Computed values

Within r2SCAN, calibrated, Fe3Li2O5 (P1) (element: Fe) is found to have an isomeric shift of the ⁵⁷Fe Mössbauer line of 0.65 mm/s. BaFeO3 (R3m) (element: Fe) was studied in r2SCAN, calibrated, where its isomeric shift of the ⁵⁷Fe Mössbauer line equals 0.12 mm/s.